Simulation summary

TiN (100), bare, reaction [C6H6N]* + ZrCp(NMe2)3 → NMe2* + [C6H6N]Zr(C5H5)(NMe2)2* (ZrCp(NMe2)3 = (cyclopentadienyl)tris(dimethylamido)zirconium) at a full inhibitor layer of aniline (bound by aniline → C6H6N* + ½ H2; 4.5 per nm²), less one molecule per cell,, slab cell with a surface area of 1.78 nm²; r2SCAN+rVV10 (remark: not checked against measurements); ΔETS (vs. separated reactants): 1.26 eV; surface reaction barrier starting from the adsorbed state: 2.04 eV
amorphous SiO₂ with 4.1 OH/nm², reaction [C6H5O3P]H* + Ru(EtCp)2 → [C6H5O3P]Ru(EtCp)* + EtCpH (Ru(EtCp)2 = bis(ethylcyclopentadienyl)ruthenium) at a full inhibitor layer of phenylphosphonic acid (bound by PhPO3H2 + OH* → PC6H6O3* + H2O; 3.4 per nm²), less one molecule per cell,, slab cell with a surface area of 1.45 nm²; optB88-vdW//r2SCAN+rVV10 (remark: not checked against measurements; an unconfirmed saddle; one patch of a glass that a learned potential made; the slab has a lower form); ΔETS (vs. separated reactants): 1.21 eV; surface reaction barrier starting from the adsorbed state: 2.36 eV
bare Ru(0001) surface, reaction [C4H11O3Si]H* + Hf(NMe2)4 → [C4H11O3Si]Hf(NMe2)3* + HNMe2 (Hf(NMe2)4 = tetrakis(dimethylamido)hafnium) at a full inhibitor layer of butyltrihydroxysilane (bound by Si(nBu)(OH)3 → SiC4H11O3* + ½ H2; 5.1 per nm²), slab cell with a surface area of 1.57 nm²; rev-vdW-DF2//r2SCAN+rVV10 (remark: not checked against measurements; an unconfirmed saddle); ΔETS (vs. separated reactants): 1.18 eV; surface reaction barrier starting from the adsorbed state: 1.75 eV
bare W(110) surface, reaction [C4H9S]* + Ru(tmm)(CO)3 → [C4H9S]Ru(tmm)(CO)2* + CO (Ru(tmm)(CO)3 = tricarbonyl(trimethylenemethane)ruthenium) at a full inhibitor layer of butanethiol (bound by BuSH → C4H9S* + ½ H2; 6.1 per nm²), less one molecule per cell,, slab cell with a surface area of 1.48 nm²; r2SCAN+rVV10 (remark: not checked against measurements; from a constrained structure, not a true saddle; the reference layer relaxed to a lower form; the top may be a constrained point on the way into the layer); ΔETS (vs. separated reactants): 1.64 eV